DFT results

CsMgGaF6 (cesium magnesium gallium fluoride) [Imma] by r2SCAN → electron occupation of the 2p subshell per fluorine atom 5.7, fluorine 2p band centre (filled states only, valence band top at zero) -1.63 eV
Y4Pt3Ga16 intermetallic [P4/mmm] by r2SCAN → electron occupation of the 4d subshell per yttrium atom 2.3, band center ε_4d − E_F of occupied Y states -3.15 eV, electron occupation of the 5d subshell per platinum atom 8.9, band center ε_5d − E_F of occupied Pt states -4.56 eV, electron occupation of the 4s subshell per gallium atom 1.1, band center ε_4s − E_F of occupied Ga states -6.99 eV